Formula	Symmetry	Theory	Computed min. direct gap [eV]
Cl4 Zr1	Pca2_1	HSE06	4.85
BaMn2P2	I4/mmm	HSE06	1.19
Be2 F7 O6 P3	I2_12_12_1	HSE06	8.26
Ge4 K2 Mg1	F-43m	r2SCAN	1.43